DFT results

Li2PtH6 (Fm-3m) by r²SCAN => maximum polar LO phonon wavenumber 1950 cm⁻¹
orthorhombic zinc silicon nitride by r²SCAN => hole polaron coupling constant α 1.7, Fröhlich coupling constant αe 0.73
CuZnGaSe3 (#8) by r²SCAN => volume 22.1 A^3/atom
niobium diantimonide (#12) by r²SCAN + spin-orbit coupling (remark: The undoped crystal's own electrons and holes change the coefficient by 10 μV/K or more up to 10²⁰ per cm³ at 300 K, up to 10²¹ at 600 K and up to 10²¹ at 900 K, and the second set's often at heavier doping and lower temperature too. Those values, of which some even have their sign reversed, hang on the overlap, and on giving electrons and holes the same relaxation time. HSE06 gives these bands no gap) => undoped Seebeck coefficient along the third-best conducting direction at 300 K 9 μV K⁻¹, undoped Seebeck coefficient along the third-best conducting direction at 600 K 14 μV K⁻¹, undoped Seebeck coefficient along the third-best conducting direction at 900 K 20 μV K⁻¹